CaGeO3 (space group Cmcm)
functional: r²SCANh
calculated minimum vertical band gap: 4.371 eV